Compound; Case; Method; Remark; Zn 2p binding energy relative to the average for zinc in the defect-free film [eV]
low-density amorphous InGaZnO4 (5.53 g/cm³); "Zn atom (neighbours O at 1.89, 2.16, 2.19 and 2.29 Å; H at 1.63 Å; nearest metal In at 2.92 Å; 1.63 Å from the defect) at interstitial H (charge -1; as H on metal; nearest metals Zn at 1.6 Å, In at 2.0 Å, Zn at 3.2 Å, Zn at 3.3 Å and In at 3.7 Å)"; r2SCAN ΔSCF; "not checked against measurements; a learned potential made the glass; usually not the lowest form at this charge; without the cell's charged background, about 0.2 eV higher per unit of positive charge"; -0.04